crystal & symmetry & system & method & Bader charge of the C atom (defect charge +2) [e] & Bader charge of the C atom (defect charge +1) [e] & Bader charge of the C atom (defect charge 0) [e] & Bader charge of the C atom (defect charge -1) [e] & Bader charge of the C atom (defect charge -2) [e] & Bader charge of the C atom (defect charge -3) [e] \\
\hline
MgZn3Se4 & P-43m & C on Zn's site, an ordered alloy & r²SCAN & -0.39 & -0.41 & -0.13 & -0.70 & -1.02 & -1.42 \\